| Crystal | Space group | Case | Theory | Remark | Result |
|---|---|---|---|---|---|
| HfO4Si | I41/amd | hydrogen in an interstitial position (H_i), charge 0, spin 1/2, about C2 symmetry, nucleus: Hf with 8 O at 2.11 to 2.26 Å, 3.23 Å from the atom with the most spin, mean of 2 alike | PBEsol on HSE06 geometries | this charge is never the stable one; the isotropic part lacks core polarization | isotropic ¹⁷⁷Hf hyperfine coupling a -2.64 MHz; axial ¹⁷⁷Hf hyperfine coupling b (A∥ = a + 2b) 0.26 MHz |
| polar Pca2₁ phase of Hf0.5Zr0.5O2 with 12.5 cat.% B and compensating vacancies on 3.12% of O sites | - | stress-free, one quasi-random Hf14Zr14B4O62 cell, single domain, axis 1 the long one and 3 along the polarization as counted from fluorite | DFT (LDA) | not checked against measurements | elastic constant C11 326 GPa; elastic constant C22 308 GPa; elastic constant C33 356 GPa; elastic constant C23 107 GPa; elastic constant C13 113 GPa; elastic constant C12 111 GPa |